{"formula": "amorphous multicomponent oxide with In, Ga and Zn cations in a mole ratio of 3:2:1", "case": "O atom (bonded to 2 In and 1 Zn; to 2 In, 1 Ga and 1 Zn without the defect; 3.43 Å from the defect) at interstitial H (charge -1; as H on metal; nearest metals Ga at 1.6 Å, In at 2.3 Å, Zn at 2.7 Å, In at 2.8 Å and In at 3.3 Å)", "xc": "r²SCAN", "remark": "not checked against measurements; a learned potential made the glass; usually not the lowest form at this charge; without the cell's charged background, about 0.2 eV higher per unit of positive charge; with the core hole its sign may differ", "initial-state contribution to the O 1s binding energy shift from the average over O atoms in the defect-free film [eV]": -0.22, "O 1s binding energy shift without final-state effects, relative to the same atom in the absence of the defect [eV]": -0.17}